amorphous InGaZnO₄, O atom (bonded to 2 Ga and 1 Zn; 3.66 Å from the defect) at interstitial H (charge -1; as a hydroxyl; nearest metals Zn at 2.4 Å, Ga at 2.5 Å, Ga at 2.7 Å, Zn at 2.9 Å and Zn at 2.9 Å); HSE06 on r2SCAN geometries (remark: such values missed their lab check; a learned potential made the glass; it may ionize in a larger cell; metals trap two of the electrons, and in HSE06 such forms are almost never as stable as charge +1); ¹⁷O NMR quadrupolar coupling parameter C_Q 5.80 MHz
amorphous mixed oxide of indium, gallium and zinc in the atomic proportions 5:1:3, O atom (bonded to 1 In, 1 Ga and 1 Zn; 3.30 Å from the defect) at an O vacancy (charge +2; the missing O was bonded to 2 In, 1 Ga and 1 Zn; nearest metals In at 2.3 Å, In at 2.3 Å, Zn at 2.5 Å, Ga at 2.9 Å and In at 3.3 Å); r2SCAN meta-GGA (remark: such values missed their lab check; a learned potential made the glass; the structure isn't a minimum in HSE06; includes a lasting rearrangement of the glass); ¹⁷O NMR quadrupolar coupling parameter C_Q 4.85 MHz; EFG asymmetry parameter η 0.69
amorphous mixed oxide of indium, gallium and zinc in the atomic proportions 3:1:2, O atom (bonded to 2 In and 1 Zn; 3.09 Å from the defect) at an O vacancy holding two H (charge +2; as one H on metal and a hydroxyl; the missing O was bonded to 4 In; nearest metals In at 2.0 Å, In at 2.2 Å, In at 2.3 Å, In at 2.5 Å and Ga at 3.5 Å); r2SCAN meta-GGA (remark: such values missed their lab check; a learned potential made the glass; includes a lasting rearrangement of the glass); ¹⁷O NMR quadrupolar coupling parameter C_Q 5.34 MHz; EFG asymmetry parameter η 0.58
amorphous oxide of In and Ga in the atomic ratio 1:2, O atom (bonded to 1 In and 2 Ga; 3.62 Å from the defect) at interstitial H (charge +1; as a hydroxyl; nearest metals Ga at 2.5 Å, Ga at 2.5 Å, Ga at 2.7 Å, Ga at 3.3 Å and Ga at 3.5 Å); r2SCAN meta-GGA (remark: such values missed their lab check; a learned potential made the glass); ¹⁷O NMR quadrupolar coupling parameter C_Q 5.26 MHz; EFG asymmetry parameter η 0.14
amorphous mixed oxide of indium, gallium and zinc in the atomic proportions 1:4:1, O atom (bonded to 1 Ga and 3 Zn; 3.22 Å from the defect) at an O vacancy holding two H (charge +2; as one H on metal and a hydroxyl; the missing O was bonded to 1 In and 2 Ga; nearest metals Ga at 1.6 Å, Ga at 2.0 Å, In at 2.6 Å, Ga at 3.2 Å and Ga at 3.3 Å); HSE06 on r2SCAN geometries (remark: such values missed their lab check; a learned potential made the glass); ¹⁷O NMR quadrupolar coupling parameter C_Q -2.24 MHz
amorphous In-Ga-Zn oxide (In:Ga:Zn = 1:1:2), O atom (neighbours Ga at 1.87 Å (which has 4 O), Zn at 1.91 Å (5 O), In at 2.13 Å (4 O), Zn at 2.16 Å (3 O); 2.5 Å from the defect) at interstitial H (charge -1; as H on metal; nearest metals Zn at 1.7 Å, Zn at 1.9 Å, In at 2.2 Å, Zn at 2.7 Å and Ga at 3.5 Å); LAK on r2SCAN geometries (remark: such values missed their lab check; a learned potential made the glass; usually not the lowest form at this charge); ¹⁷O NMR quadrupolar coupling parameter C_Q 2.74 MHz; EFG asymmetry parameter η 0.32
amorphous mixed oxide of indium, gallium and zinc in the atomic proportions 2:1:2, O atom (bonded to 2 In, 1 Ga and 1 Zn; 3.99 Å from the defect) at interstitial H (charge -1; as H on metal; nearest metals In at 1.8 Å, Zn at 1.8 Å, In at 3.0 Å, Zn at 3.1 Å and Zn at 3.2 Å); r2SCAN meta-GGA (remark: such values missed their lab check; a learned potential made the glass; usually not the lowest form at this charge); ¹⁷O NMR quadrupolar coupling parameter C_Q -2.16 MHz; EFG asymmetry parameter η 0.44
amorphous mixed oxide of indium, gallium and zinc in the atomic proportions 1:2:1, O atom (bonded to 2 Ga and 1 Zn; 3.15 Å from the defect) at interstitial H (charge +1; as a hydroxyl; nearest metals Ga at 2.4 Å, Ga at 2.4 Å, Ga at 2.7 Å, Ga at 2.8 Å and Ga at 3.2 Å); HSE06 on r2SCAN geometries (remark: such values missed their lab check; a learned potential made the glass; includes a lasting rearrangement of the glass); ¹⁷O NMR quadrupolar coupling parameter C_Q 3.13 MHz
amorphous mixed oxide of indium, gallium and zinc in the atomic proportions 1:1:4, O atom (bonded to 1 In and 3 Zn at 1.93 to 2.16 Å), pristine structure from quench run 2; HSE06 on r2SCAN geometries (remark: such values missed their lab check; a learned potential made the glass); ¹⁷O NMR quadrupolar coupling parameter C_Q -1.97 MHz
amorphous mixed oxide of indium, gallium and zinc in the atomic proportions 2:2:1, O atom (bonded to 1 In, 1 Ga and 1 Zn; 2.52 Å from the defect) at interstitial H (charge -1; as H on metal; nearest metals Zn at 1.6 Å, In at 2.3 Å, In at 2.6 Å, Ga at 3.4 Å and In at 3.6 Å); LAK on r2SCAN geometries (remark: such values missed their lab check; a learned potential made the glass; usually not the lowest form at this charge); ¹⁷O NMR quadrupolar coupling parameter C_Q 6.04 MHz
amorphous In-Ga oxide (In:Ga = 1:1), O atom (bonded to 3 In and 1 Ga at 1.93 to 2.43 Å), defect-free, quenched sample 2; LAK on r2SCAN geometries (remark: such values missed their lab check; a learned potential made the glass); ¹⁷O NMR quadrupolar coupling parameter C_Q -4.01 MHz
amorphous mixed oxide of indium, gallium and zinc in the atomic proportions 1:3:6, O atom (bonded to 1 In, 1 Ga and 1 Zn; 3.63 Å from the defect) at an O vacancy (charge +2; the missing O was bonded to 1 In and 2 Zn; nearest metals In at 2.1 Å, Zn at 2.3 Å, Zn at 3.0 Å, Ga at 3.3 Å and Zn at 3.4 Å); r2SCAN meta-GGA (remark: such values missed their lab check; a learned potential made the glass; the sign means little, as η is near 1); ¹⁷O NMR quadrupolar coupling parameter C_Q -4.39 MHz; EFG asymmetry parameter η 0.91
amorphous mixed oxide of indium, gallium and zinc in the atomic proportions 10:1:1, O atom (bonded to 4 In; 3.03 Å from the defect) at an O vacancy holding one H (charge +1; as H on metal; the missing O was bonded to 3 In; nearest metals In at 1.8 Å, In at 2.2 Å, In at 2.3 Å, In at 3.2 Å and In at 3.6 Å); HSE06 on r2SCAN geometries (remark: such values missed their lab check; a learned potential made the glass); ¹⁷O NMR quadrupolar coupling parameter C_Q -1.41 MHz
amorphous In-Zn oxide (In:Zn = 1:1), O atom (bonded to 2 In and 2 Zn; 3.18 Å from the defect) at an O vacancy (charge +2; the missing O was bonded to 1 In and 3 Zn; nearest metals Zn at 1.9 Å, In at 2.1 Å, Zn at 2.2 Å, Zn at 3.1 Å and Zn at 3.2 Å); r2SCAN meta-GGA (remark: such values missed their lab check; a learned potential made the glass); ¹⁷O NMR quadrupolar coupling parameter C_Q 2.35 MHz; EFG asymmetry parameter η 0.23
amorphous oxide of In and Zn in the atomic ratio 1:2, O atom (bonded to 3 In; to 3 In and 1 Zn without the defect; 2.77 Å from the defect) at an O vacancy holding one H (charge +1; as H on metal; the missing O was bonded to 1 In and 3 Zn; nearest metals Zn at 1.6 Å, Zn at 2.3 Å, In at 2.3 Å, Zn at 2.9 Å and Zn at 3.6 Å); HSE06 on r2SCAN geometries (remark: such values missed their lab check; a learned potential made the glass; includes a lasting rearrangement of the glass); ¹⁷O NMR quadrupolar coupling parameter C_Q 1.97 MHz